Calculated properties

* wurtzite AlN [P6$_{3}$mc, #186], Re dopant on an Al site (ReAl), charge -1, spin 5/2, about C3v symmetry, nucleus: Re with 4 N at 2.09 to 2.15 Å, part of the defect and with the most spin: r²SCAN on HSE06 geometries (remark: transition-metal guests' couplings missed their lab check; the orbital term is left out, and may be large) anisotropic ¹⁸⁷Re hyperfine constant b (A∥ = a + 2b) -0.77 MHz
* cubic In$_{2}$O$_{3}$, O-Hf pair (O$_\text{i}$–Hf$_\text{In}$), charge 0, spin 1/2, on the In site with 6 O at a mean 2.19 Å, about C1 symmetry, nucleus: In with 6 O at 2.12 to 2.27 Å, 2.58 Å from the atom with the most spin: HSE06 (remark: this charge is never the stable one; the isotropic part lacks core polarization) smallest-magnitude principal component of the indium-115 hyperfine interaction -78.0 MHz, principal ¹¹⁵In hyperfine coupling constant of intermediate magnitude -86.0 MHz, A(¹¹⁵In) principal value (largest in magnitude) -86.6 MHz
* 4H-SiC(000-1):H (one H per top C atom) following adsorption of 6.1 H per square nanometre, reaction 1/2 H2(g) → H(surface), surface area of 0.98 nm² per cell: HSE06//r²SCAN+rVV10 (remark: r2SCAN+rVV10 missed its lab check on metals; a rebuilt layer, which a real surface needn't reach; on the hexagonally stacked one of this polytype's two terraces) mean ΔE$_{rxn}$ from zero up to this coverage 0.10 eV, average reaction energy from 4.1 per nm² to this coverage -0.46 eV
* amorphous phase of GeS$_{2}$, one CO2 molecule, lowest-energy interstitial site of one cell, centre 2.73 Å from the nearest pristine host atom, shortest contact with the host O···S 2.97 Å: r²SCAN+rVV10 (remark: not checked against measurements; a learned potential made the glass) incorporation energy relative to the isolated gas species (negative if bound) -0.30 eV, ΔZPE of dissolution 0.02 eV
* monoclinic (P21/c) Hf0.5Zr0.5O2 with Al on 6.25% of the cation sites and Ta on 6.25% of the cation sites, clamped to the polar phase's (001) plane at 0% biaxial strain, in its own lowest orientation, one quasi-random Hf14Zr14Al2Ta2O64 cell: HSE06 on r²SCAN+rVV10 geometries (remark: not checked against measurements) calculated band gap (counting any defect levels) 5.19 eV
* thermal ALD of Mo on Mo(111) using CpMo(CO)2(η3-C3H5) followed by O$_{2}$, doses: 10 Pa for 2 s then 100 Pa for 10 s, with 5 s purges: a mean-field microkinetic model on rev-vdW-DF2 (worse than guessing on published processes) (remark: this model missed its lab check; the growth of metal is probably false, as such processes give oxides; the precursor already loosens a ligand as it lands; the model has no sink for the precursor's carbon, so any that stays limits growth; saturation is unsure, as dense layers rebuild the surface; self-limited growth) net growth per cycle (GPC) of Mo at 300 °C 2.8 atoms/nm², net growth per cycle (GPC) of Mo at 400 °C 2.9 atoms/nm²
* Be-doped rock-salt MgO (8 Be replacing Mg in 16 formula units), single quasirandom supercell, lattice fixed at its zero-stress parameters, P1 symmetry, a ≤ b ≤ c in pseudocubic notation, single-domain state at 0 K: PBEsol (remark: the same calculation in r2SCAN+rVV10 missed its lab check; the rock-salt cell is probably only metastable; the rock-salt cell is far from its ideal form; r2SCAN+rVV10 misses the rise in permittivity seen in real (Be,Mg)O films) smallest principal static dielectric constant ε$_{s}$,min 8.33, intermediate principal component of the diagonalized static dielectric tensor 9.45, maximum principal static relative permittivity 10.3
* ScF$_{3}$(100) surface at a six-coordinate site, reaction Sc* + CO(g) → Sc(CO)* at a top Sc atom (originally bonded to 6 F), surface area of 1.62 nm² per cell: ωB97M-V//r²SCAN+rVV10 (remark: not checked against measurements; a state may be metastable) reaction energy ΔE for taking up the ligand -0.38 eV
* Sr,Nb-codoped polar orthorhombic HfO$_{2}$ (Pca2₁) with 6.25% Sr and 12.5% Nb on the cation sites, zero stress, single Hf$_{26}$Nb$_{4}$Sr$_{2}$O$_{64}$ SQS, homogeneous polarization switching via Pbcm, O ions crossing the cation planes: r²SCAN+rVV10 (remark: not checked against measurements) polarization switching barrier 147.0 meV per formula unit, energy difference between the reversed and initial states at fixed dopant positions 0.4 meV per formula unit, P$_{s}$ along c (ΔP/2) 72.1 μC cm⁻²
* vacancy-compensated Y-doped ZrO$_{2}$ in the antipolar Pbca structure, 12.5% Y on cation sites, 3.12% V_O on O sites, on a (111) polar-phase template at -2% epitaxial strain, in its own energetically favored orientation, one Zr$_{28}$Y$_{4}$O$_{62}$ quasirandom configuration: r2SCAN (remark: not checked against measurements) shortest pseudocubic lattice parameter 5.091 Å, middle pseudocubic lattice parameter 5.130 Å, longest pseudocubic lattice constant 5.221 Å
* amorphous oxide of In and Zn in the atomic ratio 5:1, O atom (bonded to 4 In; 3.38 Å from the defect) at an O vacancy (charge +2; the missing O was bonded to 4 In; nearest metals In at 2.3 Å, In at 2.7 Å, In at 2.7 Å, In at 2.8 Å and In at 3.4 Å): HSE06 on r²SCAN geometries (remark: such values missed their lab check; a learned potential made the glass) ¹⁷O quadrupolar coupling constant C_Q 2.04 MHz
* a-In–Ga–Zn–O with cation ratio In:Ga:Zn = 4:1:1, O atom (neighbours Ga at 1.85 Å (which has 3 O), Ga at 1.85 Å (4 O), In at 2.24 Å (6 O); 2.82 Å from the defect) at interstitial H (charge -1; as H on metal; nearest metals Ga at 1.6 Å, In at 2.0 Å, In at 3.1 Å, In at 3.3 Å and In at 3.4 Å): r²SCAN ΔSCF (remark: not checked against measurements; a learned potential made the glass; usually not the lowest form at this charge; includes a lasting rearrangement of the glass; without the cell's charged background, about 0.2 eV higher per unit of positive charge) O 1s XPS binding energy shift vs. the mean over O atoms in the defect-free film 0.70 eV
* SiO$_{2}$ on 4H-SiC(0001) and (000-1), Si atom (bonded to 2 O at 1.59 to 1.67 Å, 1 C at 2.02 Å and 1 Si at 2.63 Å; 1.4 Å from the defect's centre; 1.5 Å into the amorphous SiO2 from the interface at the C face (000-1) of 4H-SiC) at an O vacancy (charge 0; 2.5 Å into the amorphous SiO2 from the interface at the C face (000-1) of 4H-SiC) in a stack: HSE06 (remark: one small model of the interface) ground-state intrinsic atomic orbital charge q$_{IAO}$ of Si 1.17 e
* Ta/Al$_{3}$Ta(110) (adatom, Al-terminated surface, preadsorbed I at 2.9 nm⁻²), in-plane cell area 1.4 nm²: rev-vdW-DF2 (remark: an adsorbed state may be short-lived) net Bader charge of the adsorbate 0.40 e, adsorption-induced work function shift Δφ -0.01 eV, ω$_{max}$ of the adsorbate (harmonic) 157 1/cm
* monoclinic ZrO$_{2}$, Y-Si pair (YZr–SiZr), charge 0, spin 1/2, about C1 symmetry, nucleus: Si with 4 O at 1.63 to 1.69 Å, part of the defect, 3.23 Å from the atom with the most spin: DD-PBE0 on HSE06 geometries (remark: a lower, rearranged state exists) net unpaired spin inside the atomic Voronoi polyhedron -0.001 electrons
* single Pd adatom on clean InP(110): r²SCAN+rVV10 minimum adatom–P distance at the TS of the lowest-barrier hop 2.45 Å, height h at the TS of the most favorable hop, above the top atom of the clean surface -0.30 Å, q$_{Bader}$ at the saddle point of the easiest hop -0.20 e, absolute Hirshfeld spin moment of the adatom at the saddle point of the easiest hop 0.00 μ_B
* bare Ru(0001), C atom (bonded to 3 H and N; one of 8 alike) of intact adsorbed Hf(NMe2)4, coverage 0.99 per nm²: PBEsol ΔSCF on r²SCAN+rVV10 geometries (remark: not checked against measurements) core-level C 1s binding-energy shift (relative to C bonded to 3 H and N in gaseous Hf(NMe2)4, a mean over 8 such atoms, after adding the adsorbate-free surface's work function) -0.34 eV
* hydroxylated (101) face of α-cristobalite SiO$_{2}$ with 4.9 OH nm⁻² present as single silanols, gain peak (mostly the bend of OH bonded to Si) in the infrared difference spectrum (after less before, reacting groups only, field normal to the surface, 20 cm-1 line width) of the step O-Ru(EtCp)* + N2H4 → O-Ru(NHNH2)* + EtCpH (earlier: Ru(EtCp)(dmpd) binds at O-H and loses dmpd as Hdmpd; dmpd = 2,4-dimethylpentadienyl), in-plane cell area of 1.6 nm²: r²SCAN+rVV10 (remark: such values missed their lab check in r2SCAN+rVV10; the product may have lower forms) harmonic vibrational frequency 1257 1/cm
* ZrN/Zn$_{0.67}$Mg$_{0.33}$O/ZrN stack in short circuit ((0001)-oriented wurtzite film, N-terminated (111) electrodes), 8-cation-plane alloy slab with ordered zigzag chains of the minor cation, ZrN in the NaCl structure epitaxially strained to the slab, atomically abrupt contacts, no domain walls: PBEsol with a finer k-mesh on r²SCAN+rVV10 geometries (remark: the same calculation in HSE06 missed its lab check; an electrode reconstructed; a band edge is near the Fermi level in r2SCAN+rVV10, so carriers may spill into the film) electron injection barrier at the electrode from which the polarization points away 0.58 eV, electron Schottky barrier height with polarization pointing toward the interface 0.01 eV, hole SBH at the interface on the tail side of the polarization vector 1.06 eV, Φ$_{p}$ (P pointing toward the interface) 1.62 eV
* GaSb [F-43m], coherent twin boundary on (111), a rotation twin: HSE06 on r²SCAN geometries −eΔφ across the fault, going toward the cation face (φ = electrostatic potential) -0.008 eV
* corundum (Al$_{2}$O$_{3}$), La dopant on an Al site (LaAl), N↑ − N↓ equivalent to 2 μB at q = +2 and 1 μB at q = +1: DD-r²SCAN (remark: the carrier changes its orbital on the way; such barriers missed their lab check, and real ones can be far lower) Marcus barrier height for hole trapping at the defect with charge +1 0.01 eV
* wurtzite GaN [P6$_{3}$mc, #186], vacancy-S pair (VGa–SN), N↑ − N↓ equivalent to 1 μB at q = -1 and 0 μB at q = -2: r2SCAN (remark: such values missed their lab check) emission FWHM at 0 K for hole capture in charge state -2 0.29 eV
* InAs (110) surface, no adsorbates, etch step *InF2 + F2(g) → *InF2-F + F (on 1 As and 1 In) (F2 splitting its F-F bond; once the site has reacted with 2 F2), surface area of 1.57 nm² per cell: RPBE//r²SCAN+rVV10 (remark: not checked against measurements) adsorption energy before reaction (negative if bound) 0.03 eV, ΔE$_{rxn}$ (separated reactants → product) -4.50 eV
* zinc-blende GaAs [F-43m], Ta on Ga's site, net spin 0 μB at charge +2 and 1 μB at charge +1: r²SCAN + one-dimensional multiphonon theory with HSE06 coupling (remark: other routes probably dominate; such values missed their lab check badly, and real capture can be far faster) σ$_{p}$(T = 300 K) for direct multiphonon capture of a hole at a defect of charge +1 3.1e-19 cm²
* HfZrO4 [Pc], Mn on Hf's site, polar orthorhombic phase, Hf and Zr in alternate (001) planes, charge -1, spin 2, about C1 symmetry, nucleus: Mn with 6 O at 1.93 to 2.44 Å, part of the defect and with the most spin: DD-PBE0 on HSE06 geometries net unpaired spin inside the atomic Voronoi polyhedron 3.837 electrons
* LaSi$_{2}$ (lanthanum silicide) [I4$_{1}$/amd, #141], chemical (antisite) disorder, long-range order parameter S = 0.74, with 1 fully ordered and 0 fully disordered, static lattice, directionally averaged: LDA + Kubo-Greenwood on PBEsol geometries (remark: not checked against measurements; from only two cells; the lattice partly rebuilt itself on relaxing; a cell changed shape, which a film might not allow; not fully relaxed) ρ$_{res}$ 125 μΩ cm
* Al interstitial inside the layer of free-standing monolayer 2H-MoSe$_{2}$: HSE06 (remark: the same atoms are lower as another defect; such sites, shapes and spins missed their lab check) d$_{NN}$(Al–Mo), q = -1 2.33 Å, Bader charge of the Al atom in charge state -1 2.26 e
* wurtzite ZnO [P6$_{3}$mc, #186], Co dopant on a Zn site (CoZn), charge state +1, 4 unpaired electrons, free-carrier scattering neglected, defect concentration 1 × 10²⁰ cm⁻³: HSE06 (partly with r²SCAN force constants) + T-matrix and Boltzmann transport (remark: the same calculation in r2SCAN missed its lab check on dopants that give free carriers; leaves out scattering by the defect's spin or reorientation; the change in the bonds probably reaches beyond the atoms calculated) mean inverse phonon lifetime at 1.5 THz from the defect mass difference alone 0.0083 ns⁻¹, mean inverse phonon lifetime at 2 THz from the defect mass difference alone 0.029 ns⁻¹, mean inverse phonon lifetime at 3 THz from the defect mass difference alone 0.38 ns⁻¹, mean inverse phonon lifetime at 4 THz from the defect mass difference alone 0.82 ns⁻¹
* intermediate in the aqueous cleavage of the Si-Si bond of SiH(SiH3)(OH)-SiH3 (a cluster model of silicon) by HF2⁻ with NH4⁺, 3 further explicit waters, etchant at 1 mol/L, its parts already together, associative path; at this point: adduct: B3LYP-D4/C-PCM length of the Si–Si bond to the leaving group 2.352 Å, new Si–F bond length 1.844 Å, angle θ between the newly formed bond and the bond to the leaving group (LG) 88 degrees
* amorphous In-Ga oxide (In:Ga = 1:5), Ga atom (bonded to 5 O; 3.79 Å from the defect) at an O vacancy holding one H (charge -1; as H on metal; the missing O was bonded to 1 In and 2 Ga; nearest metals Ga at 1.6 Å, Ga at 2.0 Å, In at 2.2 Å, Ga at 3.3 Å and Ga at 3.3 Å): LAK on r²SCAN geometries (remark: such values missed their lab check; a learned potential made the glass; metals trap two of the electrons, and in HSE06 such forms are almost never as stable as charge +1) C_Q(⁷¹Ga) 16.8 MHz
* aqueous Ge(OH)-OGeOH + H$_{2}$O$_{2}$ reaction (Ge–O cleaved, etchant O–O bond preserved, GeO cluster model), 3 additional explicit water molecules, 1 M etchant, associative mechanism: r²SCAN-D4/SMD//B3LYP-D4 (remark: this method missed its lab check) Gibbs free energy barrier at 25 °C (largest rise from the reactants or any preceding minimum, including off-path minima) 37.0 kJ mol⁻¹, log10 of the Eyring rate constant per bond (s⁻¹) at 25 °C and 1 M etchant 6.3
* Pd$_{2}$Si (palladium silicide) [P-62m, #189], Sb diffusion via vacancies, substitutional on the Pd site, paired with V_Pd: PBEsol on r²SCAN geometries (remark: not checked against measurements; the whole cell distorts, so it may depend on the cell's size; an upper bound; activation energies built on it missed their lab check) E$_{m}$ in the (001) plane 1.39 eV, upper bound on the migration barrier for three-dimensional diffusion 2.51 eV, highest saddle-point energy for solute jumps, relative to the most stable solute–vacancy pair 1.25 eV